DFT results

Calculations on an isolated Cu adatom at an Bi-alloyed A-type step edge on Cu(111) (Bi in alternate edge sites) with transition-state theory on r²SCAN+rVV10 (remark: this method missed its lab check on barriers; the adatom is metastable, as it's lower once it enters or rearranges the surface; the added element's arrangement is assumed) yield a k_edge per path for hopping along the step foot (T = 25 °C) of 1.7e+08 s⁻¹, a k_edge per path for hopping along the step foot (T = 100 °C) of 1.2e+09 s⁻¹, a k_edge per path for hopping along the step foot (T = 250 °C) of 1.1e+10 s⁻¹ and a k_edge per path for hopping along the step foot (T = 400 °C) of 4e+10 s⁻¹.